Calculated properties

- Zn2GeSiN4 (Pc), -3% biaxial strain in the (010) plane: HSE06@PBE calculated bandgap 4.45 eV
- NiAs-type manganese(II) selenide, +2% biaxial strain in the (0001) plane: DFT (PBEsol) maximum local spin moment 4.091 μB